DFT results

We ran rVV10 on a neutral Sb-on-Se antisite (Sb_Se) (next to 1 Al and 2 Sb) in AlSbSe4 (C2/m) (36-atom cell, from the pure elements) and found that its formation energy is -0.7 eV.

When a neutral S vacancy (V_S) (site 1 of 4) in PtSn3S4Se4 (Pm) (24-atom cell, from the pure elements) is calculated with DFT (PBEsol) (remark: doubtful: it includes the strain energy of another functional's geometry), the formation energy is 1.3 eV.

We ran DFT (PBEsol) on a neutral S-on-Mg antisite (S_Mg) in magnesium chromium cobalt sulfide Mg2CrCo3S8 (R-3m) (28-atom cell, from the pure elements) (remark: not the ground state) and found that its formation energy is 3.4 eV.

We ran DFT (r2SCAN) on a neutral C vacancy (V_C) (site 2 of 3) in hafnium titanium carbide Hf5TiC6 (P-3m1) (36-atom cell, from the pure elements) and found that its formation energy is 0.9 eV.

We ran r²SCAN+SOC on a neutral vanadium-on-Ir antisite in V-Ir-Ga compound V6IrGa (Pm-3) (32-atom cell, from the pure elements) (remark: doubtful: it includes the strain energy of another functional's geometry) and found that its formation energy is 2.1 eV.

We ran optB88-vdW on a neutral W vacancy (V_W) (next to 8 W) in Ti-W compound TiW7 (Im-3m) (32-atom cell, W-rich) (remark: doubtful: it includes the strain energy of another functional's geometry) and found that its formation energy is 4.2 eV.

When a neutral Si vacancy (V_Si) in cobalt aluminum silicide CoAlSi (P21/m) (36-atom cell, from the pure elements) is calculated with PET-OMat-S (machine-learned potential), the formation energy is 2.4 eV.

When a neutral Al vacancy (V_Al) in platinum aluminum oxide PtAlO4 (I41md) (24-atom cell, from the pure elements) is calculated with PET-MAD-S 1.6 (machine-learned potential), the formation energy is 12.5 eV.

We ran DFT (PBEsol) on a neutral In vacancy (site 3 of 5) in In5NP2As2 (Cm) (30-atom cell, from the pure elements) and found that its formation energy is 2.5 eV.

When a neutral B interstitial in NbRh2Cu (P4/mmm) (32-atom cell, from the pure elements) is calculated with GAM (remark: doubtful: it includes the strain energy of another functional's geometry), the formation energy is 1.5 eV.

When a neutral Ni vacancy (V_Ni) (9-fold site) in hafnium nickel silicide Hf3Ni4Si2 (P31m) (27-atom cell, from the pure elements) is calculated with GAM, the formation energy is 1.0 eV.

When a neutral Au-on-Ir antisite in Sr2IrAuIn4 (Amm2) (32-atom cell, from the pure elements) is calculated with optPBE-vdW (remark: doubtful: it includes the strain energy of another functional's geometry), the formation energy is -0.5 eV.

When a neutral Sb-on-Te antisite (Sb_Te) (next to 3 Bi) in Bi2Sb2SeTe5 (C2/m) (40-atom cell, from the pure elements) is calculated with MACE-MPA-0+D3(BJ) (machine-learned potential), the formation energy is 0.7 eV.

When a neutral S vacancy (next to 2 Hf and 1 Zr) in Hf3ZrS2Se6 (Cm) (36-atom cell, from the pure elements) is calculated with r²SCAN+rVV10 (remark: doubtful: it includes the strain energy of another functional's geometry), the formation energy is 4.1 eV.

When a neutral Sc vacancy (V_Sc) in magnesium scandium aluminum oxide MgScAlO4 (Imma) (28-atom cell, from the pure elements) is calculated with TM (remark: doubtful: it includes the strain energy of another functional's geometry), the formation energy is 12.5 eV.

We ran MS1 on a neutral Mn vacancy in YbMnSb2 (P4/nmm) (32-atom cell, from the pure elements) (remark: doubtful: it includes the strain energy of another functional's geometry) and found that its formation energy is 0.1 eV.

We ran rev-vdW-DF2 on a neutral interstitial N atom (N_i) in Pd-Ag compound PdAg (P-6m2) (36-atom cell, Pd-rich) (remark: doubtful: it includes the strain energy of another functional's geometry) and found that its formation energy is 2.0 eV.

When a neutral Te-on-Sn antisite (site 2 of 2) in Sn3Te4 (R-3m) (28-atom cell, Sn-rich) is calculated with DFT (LDA) (remark: doubtful: it includes the strain energy of another functional's geometry), the formation energy is 1.0 eV.

We ran DFT (PBEsol) on a neutral Ir vacancy (V_Ir) in Nb-Ir-Co compound NbIrCo4 (F-43m) (24-atom cell, from the pure elements) and found that its formation energy is 3.1 eV.

When a neutral Pd-on-Au antisite (Pd_Au) in Pd-Au compound Pd4Au (Immm) (35-atom cell, Pd-rich) is calculated with DFT (r2SCAN), the formation energy is 0.0 eV.

When a neutral Ge interstitial in GeSi7 (P1) (32-atom cell, Si-rich) is calculated with DFT (LDA) (remark: doubtful: it includes the strain energy of another functional's geometry), the formation energy is 3.2 eV.

When a neutral Ga vacancy (V_Ga) (site 1 of 2) in AlGa2B2As5 (R3m) (30-atom cell, from the pure elements) is calculated with r²SCAN+D3(BJ) (remark: doubtful: it includes the strain energy of another functional's geometry), the formation energy is 2.5 eV.

We ran DFT (PBEsol) on the neutral Ga self-interstitial (Ga_i) in GaIn3P2As2 (Fmm2) (32-atom cell, from the pure elements) and found that its formation energy is 2.3 eV.

We ran rVV10 on the neutral Se self-interstitial (Se_i) in Ga5InSe5S (Cm) (36-atom cell, from the pure elements) and found that its formation energy is 2.1 eV.